Calculated properties

[HSE06 ΔSCF on r²SCAN geometries] low-density a-InGaZnO4 (ρ = 5.53 g/cm³), Zn atom (neighbours O at 1.95, 1.96, 1.98 and 2.09 Å; nearest metal Zn at 2.89 Å; 2.54 Å from the defect) at interstitial H (charge +1; as a hydroxyl; nearest metals Zn at 2.5 Å, In at 2.6 Å, Zn at 2.6 Å, Ga at 2.7 Å and Zn at 2.9 Å) (remark: not checked against measurements; a learned potential made the glass; the structure isn't a minimum in HSE06; includes a lasting rearrangement of the glass; without the cell's charged background, about 0.2 eV higher per unit of positive charge): Zn 2p BE shift vs. mean Zn BE of the defect-free film = 0.53 eV
[LAK ΔSCF on r²SCAN geometries] amorphous In-Zn-O with In:Zn = 1:1, Zn atom (neighbours O at 2.04, 2.04, 2.04, 2.08 and 2.15 Å; nearest metal In at 2.99 Å), pristine structure from quench run 3 (remark: not checked against measurements; a learned potential made the glass): Zn 2p BE shift vs. mean Zn BE of the defect-free film = -0.08 eV
[LAK ΔSCF on r²SCAN geometries] amorphous Ga-Zn-O with Ga:Zn = 1:2, Zn atom (neighbours O at 1.93, 1.96 and 2.11 Å; H at 1.71 Å; nearest metal Zn at 2.84 Å; 1.71 Å from the defect) at an O vacancy holding one H (charge +1; as H on metal; the missing O was bonded to 4 Zn; nearest metals Zn at 1.8 Å, Zn at 2.0 Å, Zn at 2.5 Å, Zn at 3.0 Å and Ga at 3.0 Å) (remark: not checked against measurements; a learned potential made the glass; without the cell's charged background, about 0.2 eV higher per unit of positive charge): Zn 2p BE shift vs. mean Zn BE of the defect-free film = 0.15 eV
[r²SCAN ΔSCF] amorphous In-Ga-Zn oxide (In:Ga:Zn = 3:1:1), Zn atom (neighbours O at 1.88, 1.93 and 2.00 Å; nearest metal In at 3.00 Å; 2.36 Å from the defect) at an O vacancy (charge +2; the missing O was bonded to 2 In and 2 Zn; nearest metals In at 2.2 Å, In at 2.3 Å, Zn at 2.4 Å, Zn at 2.8 Å and Zn at 3.0 Å) (remark: not checked against measurements; a learned potential made the glass; without the cell's charged background, about 0.2 eV higher per unit of positive charge): Zn 2p BE shift vs. mean Zn BE of the defect-free film = 0.54 eV